Task: estimate the DFT-r2SCAN result for LiAc2AgO4 (P4/mmm, #123).
Answer: r2SCAN electronic dielectric constant 4.93

Q: What does DFT-r2SCAN give for In2Se2S (R-3m, #166)?
A: The r2SCAN electronic dielectric constant is 8.83.

Task: estimate the DFT-r2SCAN result for AgCu2TaTe2S2 (Cmm2, #35).
Answer: r2SCAN electronic dielectric constant 6.58

Task: estimate the DFT-r2SCAN result for BaCu2TeSe (Pnma, #62).
Answer: r2SCAN electronic dielectric constant 9.81